Simulation summary

| compound | space group | method | result |
|---|---|---|---|
| hexagonal Zr10Al3Sb3 | P-62m | r²SCAN | plasma energy 2.42 eV; Fermi velocity v_F (rms) 3.36 ×10⁵ m/s; ρ·λ 29.3 ×10⁻¹⁶ Ω m²; plasma frequency along the direction where it is lowest 2.16 eV; largest principal plasma frequency 2.87 eV; ρ_0λ along the best axis 21.9 ×10⁻¹⁶ Ω m² |
| LiMgRhO4 | Imma | r²SCAN | mean atomic volume 10.8 A^3/atom |
| NaSn2Cl5 | Pnnm | r2SCAN+rVV10 | mean atomic volume 26.1 A^3/atom |
| tetragonal PtCrSnO6 | P42nm | r²SCAN | m_h* (ab plane) 2.1 mₑ; c-axis hole effective mass 2.7 mₑ |